formula	space group	method	volume [Å³ per atom]
tetragonal Al6 Mg1 Ni4 O16 Si1	I4̄2d	r2SCAN	9.3
trigonal Ac1 Ag1 Cd1 Sb2	P3m1	r2SCAN+rVV10	29.8
YB2C2	P4/mbm	r2SCAN	10.2
Ti4RuGe	Cmc21	r2SCAN	16.1
K2Mn7Fe4O20(OH)2	P-1	r2SCAN+U	10.2
triclinic Mo3 O12 Re1	P1	r2SCAN+U	13.4
tetragonal Ba1 Mo1 S4	I4₁/a	r2SCAN	28.6
Suzuki phase Li₆MgF₈	-	r2SCAN	8.9